MACE-MPA-0 (machine-learned potential) predicts that LaNiCuGa [R3m] has an elastic constant C44 of 22.54 GPa, a Poisson's ratio (Hill average) of 0.327, a longitudinal speed of sound in a polycrystal of 3.933 km/s, a transverse speed of sound in a polycrystal of 1.993 km/s and an elastic Debye temperature of 248.7 K.
As measured, unstrained BeO (bromellite, P63mc) has a highest zone-centre phonon of 1097 cm⁻¹ (Raman). PBEsol+D3(BJ) predicts that wurtzite BeO [P63mc] (+6.75% shear strain between [1-100] and [11-20]) (remark: without LO-TO splitting) has a top optical phonon of 885 cm-1.
r2SCAN meta-GGA gives MgPb4Se5 [R3m] an energy of formation of -0.66 eV/atom.
HSE06+BSE predicts that Sr2SeI2 [P-3m1] (on the lattice of Sr2TeI2) has a refractive index at 589 nm with excitons of 2.236.